Simulation summary

At the PBEsol level, tetragonal FePt₃ (P4/mmm) (+0.8% [001] uniaxial strain) shows a mean transverse strain of -0.298 %.

According to PBEsol, Ti2CN (R-3m) (-1.6% uniaxial strain along [0001]) has a mean transverse strain of 0.382 %.

According to LDA, Na2TaNbO6 (P4/mmm) (+1.2% uniaxial strain along [110]) has a mean transverse strain of -0.366 %.

According to PBE, rhombohedral ordered Sr₀.₅Ca₀.₅O (R3̄m) (-1.2% [0001] uniaxial strain) has a mean transverse strain of 0.282 %.

According to PBEsol, NbZrO4 (P4/mmm) (+1.2% uniaxial strain along [110]) has a mean transverse strain of -0.287 %.

At the PBE level, tetragonal ordered HgSe₀.₅Te₀.₅ (P4̄m2) (-1.5% [001] uniaxial strain) shows a mean transverse strain of 0.630 %.

At the PBE level, hcp Re (P63/mmc) (-0.8% uniaxial strain along [1-100]) shows a mean transverse strain of 0.234 %.

At the r2SCAN level, hexagonal Nb₄C₃Si (P6₃/mmc) (-2% [0001] uniaxial strain) shows a mean transverse strain of 0.647 %.

At the PBEsol level, hexagonal TaMo₂N₃ (P6̄m2) (-2% [0001] uniaxial strain) shows a mean transverse strain of 0.540 %.

At the PBE level, tetragonal AuIn (P4/mmm) (+3% [001] uniaxial strain) shows a mean transverse strain of -0.922 %.

At the PBE level, hexagonal HCdOCl (P6₃mc) (-1.2% [112̄0] uniaxial strain) shows a mean transverse strain of 0.455 %.

At the PBE level, hexagonal Sn₆SiO₈ (P6₃mc) (+1% [0001] uniaxial strain) shows a mean transverse strain of -0.181 %.